First-principles data

| formula | symmetry | method | remark | harmonic mean of the directional hole effective masses [mₑ] |
|---|---|---|---|---|
| K2PdZn2Cl8 | C2/m | DFT (PBEsol) | doubtful | 2.751 |